DFT results

Formula; Case; Theory; Remark; Energy of the transition state relative to the neutral site alone and HCl in the gas [eV]
regular near-interface Si–Si bond in SiO2/Si(001) model 3; 1.6 Å into the Si from interface 1, total charge 0, reaction: Si-Si + HCl → Si-Cl + H-Si; r2SCAN+rVV10; "one path at one site in one model; more than one step, with one saddle converged; not checked against measurements"; 1.60